Calculated properties

We ran N12 on the (100) surface of Ca4Zn3In in I4/mmm (10.4 Å film) (remark: doubtful) and found that its near-Fermi-level density of states (DOS, window half-width ≈ 0.2 eV) is 0.644 states/eV per atom.

When a 2D form of VCl3 in P-31m, trigonal (number of layers: 1) is calculated with LDA (remark: doubtful: it includes the strain energy of another functional's geometry), the E_f is -1.36 eV per atom.

When a neutral B interstitial defect in MoIr6Rh in P-6m2, hexagonal (24-atom simulation cell) is calculated with HSE06, the near-Fermi-level density of states (DOS, window half-width ≈ 0.4 eV) is 0.751 states/eV per atom.

We ran HSE06+D3(BJ) on Pd3Te3Se in Cm, monoclinic and found that its near-Fermi-level density of states (DOS, window half-width ≈ 0.4 eV) is 0.340 states/eV per atom.

When a neutral Sn vacancy (site 3 of 3) in ordered Sn0.5Ge0.5Te in C2, monoclinic (36-atom simulation cell) is calculated with HSE06, the calculated largest gap near EF is 0.576 eV and the calculated gap between the highest occupied and lowest unoccupied levels is 0.000 eV.

We ran LDA on Se-site Bi (site 1 of 2) in SeS2 in P1, triclinic (1-in-12 replacement) and found that its net spin magnetization integrated over the cell is 1 Bohr magnetons and its largest single-site spin moment (m_max) is 0.241 Bohr magnetons.

When TiAu2Zn2 in Cmcm is calculated with r²SCAN, the near-Fermi-level density of states (DOS, window half-width ≈ 0.4 eV) is 0.428 states/eV per atom.

When MgAl2Se3S in Cm, monoclinic is calculated with GGA-PBEsol, the atomic volume is 23.9 Å³ per atom.

When the Rb2YScS4(11-20) surface in P-3m1, trigonal (slab thickness = 5.9 Å) is calculated with BEEF-vdW (remark: doubtful: it includes the strain energy of another functional's geometry), the surface energy per unit area is 0.62 J m-2.

When the Ti6WIr5(010) surface in Cmmm, orthorhombic (slab thickness = 12.9 Å) is calculated with SOGGA, the near-Fermi-level density of states (DOS, window half-width ≈ 0.2 eV) is 0.652 states/eV per atom.

We ran LDA on a neutral As vacancy in ordered AlP0.6As0.4 in C2, monoclinic (30-atom simulation cell, with respect to the elemental phases) (remark: doubtful: it includes the strain energy of another functional's geometry) and found that its formation energy is 4.42 eV.

When HfTaNb in P3m1, trigonal is calculated with r²SCAN, the near-Fermi-level density of states (DOS, window half-width ≈ 0.2 eV) is 1.248 states/eV per atom and the average band velocity magnitude at EF is 3.203 10⁵ m/s.

When Ti5CuSb3 in P63/mcm, hexagonal is calculated with r2SCAN+D3(BJ)+SOC, the near-Fermi-level density of states (DOS, window half-width ≈ 0.4 eV) is 0.675 states/eV per atom.

When Ge substituting for P in Al6N5P in P31m (1 in 6) is calculated with r2SCAN+D3(BJ)-ATM, the substitution energy is 3.94 eV.

When Mg5Se2S2Te in Cm, monoclinic is calculated with GGA-PBEsol (remark: doubtful), the electron effective mass is 0.29 m_0.

When WMo10 in C2/m, monoclinic is calculated with EAM (force field), the isotropic shear modulus μ (Hill approximation) is 126.5 GPa, the VRH Young's modulus is 328.7 GPa, the VRH Poisson's ratio is 0.299, the longitudinal wave speed cL in a polycrystal is 6.331 km/s, the transverse sound velocity vt of the polycrystalline aggregate is 3.390 km/s and the elastic Debye temperature θD is 450.4 K.